First-principles data

Q: What does r2SCAN+rVV10 give for AsLaMnO6 [P312] (at the lattice parameters of LaMnSbO6)?
A: The largest local magnetic moment (spin contribution) is 2.701 Bohr magnetons.

Task: estimate the MN15-L result for BrSeV [P2_1/m] (pressurized to 4 GPa).
Answer: largest local magnetic moment (spin contribution) 2.155 Bohr magnetons